Ca4Sc4Ga2O13 (I-42m, no. 121)
functional: r²SCAN
low-frequency dielectric constant: 6.8

K2CaMgAs2 (P-4m2)
functional: PET-OMat-S (machine-learned potential)
formation energy from the elements: -0.76 eV atom⁻¹

LiYSSe (R3m, no. 160)
functional: PET-OMat-S (machine-learned potential)
lowest optical phonon frequency at Γ (imaginary shown as negative): 125.2 1/cm

MgHgZn2S4 (I-42m, no. 121)
functional: EV93
hole effective mass (harmonic mean over directions): 0.528 m₀

Mg2AuIn (P4/mmm, no. 123)
functional: PET-OMAD-S (machine-learned potential)
remark: without LO-TO splitting
highest phonon wavenumber at q = 0 (without LO–TO splitting): 273 1/cm

As4O2S2TeSe (Cm, no. 8)
functional: rVV10
volume per atom: 21.9 Å³/atom

BaSn2Te3 (P-3m1, no. 164)
functional: PBEsol
remark: without LO-TO splitting
highest phonon wavenumber at q = 0 (without LO–TO splitting): 133 1/cm

GaAlN2 (R-3m, no. 166), +2.25% axial strain along [0001] at fixed cross-section
functional: SCAN+rVV10
E_strain: 8.702 meV atom⁻¹
applied uniaxial stress (σ > 0 for tension): 14.54 GPa

chalcopyrite AgFeSe2 (I-42d)
functional: r²SCAN
remark: without LO-TO splitting
highest phonon wavenumber at q = 0 (without LO–TO splitting): 261 1/cm

Ti3Zn2In (P4/mmm, no. 123)
functional: r²SCAN
lowest optical phonon frequency at Γ (imaginary shown as negative): 86.58 1/cm

SeOF2 (P21/m)
functional: r2SCAN+D4
computed smallest direct gap: 4.592 eV

Ta2Pd (P4/nmm, no. 129)
functional: HSE06
remark: without LO-TO splitting
highest phonon wavenumber at q = 0 (without LO–TO splitting): 197 1/cm

Cs2KMoBr6 (Fm-3m, no. 225)
functional: BEEF-vdW
magnetic moment per atom: 0.30 μB/atom

ZrTi2Se3H3I3 (Cm, no. 8)
functional: rVV10
remark: doubtful
electron effective mass: 1.05 m₀

NbVO5 (Pnma)
functional: PBEsol
formation energy from the elements: -2.57 eV atom⁻¹

CdZn3Se3Te (Pmm2, no. 25), -1.2% strain applied along the [010] axis
functional: r²SCAN
lowest optical phonon frequency at Γ (imaginary shown as negative): 44.84 1/cm

SbTeCl (C2/m, no. 12)
functional: LDA
remark: without LO-TO splitting
highest phonon wavenumber at q = 0 (without LO–TO splitting): 190 1/cm

La2HfZrGe2 (Immm, no. 71)
functional: HSE06
formation energy from the elements: -0.69 eV atom⁻¹

CuSiSO2 (Pmc21, no. 26), pressure: 4 GPa
functional: HSE06+D3(BJ)
remark: doubtful: it relaxed to a cell whose proportions differ from the given one's by over 8%
computed energy gap: 0.70 eV

Pb3ZnSTe3 (Amm2, no. 38)
functional: r²SCAN
volume per atom: 32.5 Å³/atom

CaSn2Sb (P4/mmm, no. 123), under biaxial strain of -3% in the (001) plane
functional: r²SCAN
remark: without LO-TO splitting
highest phonon wavenumber at q = 0 (without LO–TO splitting): 194 1/cm

KNaRbIrH6 (F-43m, no. 216)
functional: r²SCAN
calculated density: 3.949 g/cm³
average nearest-neighbor distance: 2.009 angstrom
a-axis length: 8.347 angstrom
⟨d⟩ from the Na site to its 12 NNs: 2.982 angstrom

CeAg2Cd (Fm-3m, no. 225), in the unit cell of CeAg2In
functional: r²SCAN
electronic DOS in a window of about ±0.2 eV centered on the Fermi energy: 0.995 states/eV per atom
mean Fermi velocity ⟨vF⟩: 3.683 10⁵ m/s
spin polarisation near the Fermi level: 9.02 %
largest single-site spin moment (m_max): 1.053 μ_B

AuAg2In (P4/mmm, no. 123)
functional: PBEsol
incompressibility: 116 GPa

LaPdZnGa2 (I-4m2, no. 119)
functional: PBEsol
formation energy from the elements: -0.66 eV atom⁻¹

SnSi3 (Pmmn, no. 59)
functional: CAM-B3LYP
computed energy gap: 3.44 eV

ThCr2Si2-type GdIr2Si2, under biaxial strain of +1% in the (001) plane
functional: HSEsol
volume per atom: 16.4 Å³/atom

Cs3K2AuSb2 (R-3m), +2.4% biaxial strain in the (0001) plane, other dimensions held
functional: r²SCAN
lowest optical phonon frequency at Γ (imaginary shown as negative): 30.70 1/cm
average ε∞: 6.233
zero-frequency electronic refractive index (directional average): 2.497

AuF2 (Cmce, no. 64), +1% strain applied along the [001] axis
functional: HSE06+D3(BJ)
volume per atom: 16.1 Å³/atom

SrCu2O2 (I41/amd)
functional: PBEsol
lowest optical phonon frequency at Γ (imaginary shown as negative): 51.52 1/cm
average ε∞: 6.271
zero-frequency electronic refractive index (directional average): 2.504
signed birefringence (nε − nω): -0.090

LuCuGe (P63mc, no. 186)
functional: PBEsol
lowest optical phonon frequency at Γ (imaginary shown as negative): 101.7 1/cm

Ca2TaNO3 (Cmcm, no. 63), in the unit cell of Sr2TaNO3
functional: HSE06
average nearest-neighbor distance: 2.134 angstrom
⟨d⟩ from the Ca site to its 8 NNs: 2.687 angstrom